Formula; Symmetry; System; Theory; Result
ScYGe2O7; #5; neutral O monovacancy (site 2 of 4), supercell size: 33 atoms; HSE06; displacement d_max of the most displaced host atom 0.269 Å
GeSi6C; #38; -; LDA; N(E) within ~0.4 eV of EF 0.116 states/eV per atom